Simulation summary

| Formula | Space group | Case | Theory | Result |
|---|---|---|---|---|
| MgCdHgS3 | P3m1 | In substituting for Cd (site 1 of 2), 1 in 8 | DFT-r2SCAN | length of lattice vector a 4.135 Å; lattice parameter c 20.15 Å; mean dopant–neighbour distance over the 4 closest atoms 2.516 Å; atomic volume change ΔΩ/Ω_0 0.770 % |
| β′-MoO3 | P21/c | Mg substituting for Mo (site 1 of 2), 1 in 8 | DFT-r2SCAN | length of lattice vector a 7.259 Å; lattice parameter b 7.563 Å; lattice parameter c 10.85 Å; mean dopant–neighbour distance over the 6 closest atoms 2.026 Å; atomic volume change ΔΩ/Ω_0 1.941 % |